Calculated properties

At the DD-RSH-CAM level, Na2Pd3O4 [Immm] (under uniaxial strain of -1% in the [001] direction) shows a calculated direct gap E_g,dir of 2.885 eV.
According to PBEsol, WPd2Ag [P4/mmm] has a C13 of 153.9 GPa, a C33 of 257.1 GPa, a C44 of 93.74 GPa, an unscreened plasma energy averaged over polarisation directions of 6.107 eV, an ab-plane unscreened plasma frequency of 6.436 eV and a ħω_p,c of 5.387 eV.